DFT results

ωB97M-V/SMD//B3LYP-D4 run on the aqueous cleavage of the Si-O bond of SiF3-OSiF3 (a cluster model of SiO2) by OH⁻, 3 further explicit waters, etchant at 1 mol/L, associative path (remark: this method missed its lab check) finished: free energy of the pre-reaction complex with respect to the isolated reactants at 25 °C = 39.0 kJ/mol, Gibbs energy of the addition intermediate at 25 °C measured from the isolated reactants = -101.9 kJ/mol, Gibbs free energy of TS2 (Si–O bond cleavage) relative to the separated reactants at 25 °C = -53.3 kJ/mol, Gibbs free energy of the product complex relative to the separated reactants at 25 °C = -99.3 kJ/mol
r2SCAN + Boltzmann transport with a constant mean free path run on MoCo2B4 (Immm), r2SCAN structure, axes a < b < c (remark: this method missed its lab check; a component's sign depends on the scattering that is assumed) finished: low-field Hall coefficient R0 for H ∥ a at T = 295 K = -1.08 ×10⁻¹⁰ m³/C, weak-field ordinary Hall coefficient at 295 K with the magnetic field along the b axis = -2.01 ×10⁻¹⁰ m³/C, low-field ordinary Hall coefficient RH at 295 K for B ∥ c = -1.02 ×10⁻¹⁰ m³/C, direction-averaged ordinary low-field Hall coefficient RH at 295 K (negative for electrons) = -1.37 ×10⁻¹⁰ m³/C
B3LYP-D4/C-PCM run on third transition state in the aqueous cleavage of the Ga-O bond of Ga(OH)2(H2O)-OSi(OH)3 (a cluster model of a silicate of Ga) by F⁻, 3 further explicit waters, etchant at 1 mol/L, a path on which the metal first binds the new group; at this point: Ga-O breaks finished: distance between the central Ga and the leaving O = 2.635 Å, imaginary frequency magnitude = 37 1/cm
r2SCAN on r2SCAN+rVV10 geometries run on polar orthorhombic Pca2₁ HfO2 with Si on an Hf site paired with a vacant O site at the 180° domain wall on (010), with the tetragonal pattern reversed and the polar layers in register, which is locally Pbca, charge 0, defect at (0, 0, 0) and (0.25, -0.25, 0.25) of the non-polar parent's cell, 3-fold O site, one defect per 53 Å² of wall, wall moving with oxygen crossing the cation plane (remark: not checked against measurements) finished: activation energy of the single wall step that crosses the defect, taken in the easier direction = 0.440 eV, energy barrier for the domain wall to step through the defect in the harder direction = 0.945 eV, overall energy barrier for the domain wall to pass the defect, easier direction = 1.704 eV, overall barrier to wall passage through the defect, higher-barrier direction = 1.704 eV, energy barrier for moving the defect-free domain wall over the same wall area = 0.856 eV
rev-vdW-DF2 run on a-SiO2 with 4.1 surface OH sites per nm², band of the O-H stretch of hydrogen-bonded OH bonded to Si (one mode per cell) at the reacting site before the step O-H* + (O)2HfCl2* → (O)3HfCl* + HCl (earlier: HfCl4 binds at O-H and loses Cl as HCl, then the grafted group loses Cl as HCl to another O-H), 1.5 nm² cell (remark: not checked against measurements; one small patch, and a learned potential made the glass) finished: IR band intensity per simulation cell (electric field along the surface normal) = 150 km/mol
r2SCAN+rVV10 run on amorphous Si3N4 with 4.3 NH2 and 4.3 NH per nm², carrying the product of N-H* + Mo(NtBu)2(NMe2)2 → N-Mo(NtBu)2(NMe2)* + HNMe2, reaction Mo(NtBu)2(NMe2)* + H2 → MoH(NtBu)2* + HNMe2, 2.33 nm² cell (remark: its edge-sharing tetrahedra may be unusually reactive; one patch of a glass that a learned potential made; the reference surface relaxed to a lower form; the slab has a lower form) finished: newly formed Mo-H bond length in the product = 1.72 Å
PBE0-D3(BJ) run on gas-phase reaction ZnH(vinyl) → ZnH + vinyl finished: length of the Zn-C bond to the dissociating ligand before dissociation = 1.914 Å, total bond order to the leaving ligand (Wiberg-Mayer analysis) = 0.48, relaxed force constant (1/compliance constant) of the scissile bond = 244 N/m, q_Bader(leaving ligand) in the reactant = -0.43 e, electronic dissociation energy to unrelaxed fragments = 365 kJ/mol
DFT (PBEsol) run on single Cu atom adsorbed at an A-type, square-microfaceted step of Ru(0001) finished: step attachment energy at the ascending step edge, relative to the terrace (negative if bound to the step) = -0.871 eV
PBEsol on r2SCAN+rVV10 geometries run on (001)-oriented SrRuO3/P4mm-PbTiO3/SrRuO3 heterostructure with SrO-terminated electrodes under short-circuit boundary conditions, 17 cation planes thick, ending in TiO2, cubic perovskite SrRuO3 strained to fit the film, abrupt single-domain model, with Sn in place of all the outermost cations at its top interface (remark: not checked against measurements; sensitive to spin; a band edge is near the Fermi level in r2SCAN+rVV10, so carriers may spill into the film; carriers spilled into the film in r2SCAN+rVV10, so barriers and fields reflect a pinned band edge, not the interface) finished: difference in electron barrier height averaged over both contacts (upward minus downward polarisation) = 0.04 eV
transition-state theory on rev-vdW-DF2//r2SCAN+rVV10 run on pristine W(110), reaction Mo(CO)6 → Mo(CO)5* + CO* at a full inhibitor layer of bis(dimethylamino)dimethylsilane (bound by SiMe2(NMe2)2 → SiC4H12N* + C2H6N*; 1.3 per nm²), less one molecule per cell,, 1.48 nm² cell, gas at 10 Pa (remark: not checked against measurements; an unconfirmed saddle; with estimated vibrations) finished: base-10 logarithm of the per-site net rate in s⁻¹ at 150 °C, assuming no competing reactions = 4.2, base-10 logarithm of the per-site net rate in s⁻¹ at 250 °C, assuming no competing reactions = 4.0, base-10 logarithm of the per-site net rate in s⁻¹ at 350 °C, assuming no competing reactions = 3.6
DFT (PBEsol) run on single W adatom on 1 ML pseudomorphic Pd/Mo(110) (remark: not checked against measurements; the adatom is metastable, as it's lower once it enters or rearranges the surface; the added element's arrangement is assumed) finished: adatom migration barrier for hopping in the most favourable direction = 1.059 eV, exchange diffusion barrier with a surface atom = 0.205 eV
PBEsol on HSE06 geometries run on InGaZnO4 (IGZO) (P2/m), nearest-neighbor H_i–Zn_Ga pair, Ga and Zn ordered in rows, charge +1, spin 1/2, about C1 symmetry, nucleus: Zn with 4 O at 1.93 to 1.99 Å, 2.48 Å from the atom with the most spin (remark: the isotropic part lacks core polarization) finished: isotropic hyperfine coupling constant of ⁶⁷Zn = -12.8 MHz, ⁶⁷Zn dipolar hyperfine coupling T (A∥ = a_iso + 2T) = 4.19 MHz